Calculations on gaseous Nb(NH2)5 (name: pentaamidoniobium) with ωB97M-V without VV10//ωB97X-D3(BJ) yield a molecular dipole moment of 0.21 D.